First-principles data

Crystal & Space group & Theory & Calculated E$_g$^dir [eV] \\
\hline
Li$_6$PO$_5$Br & F$\bar{4}$3m & DSH & 9.006 \\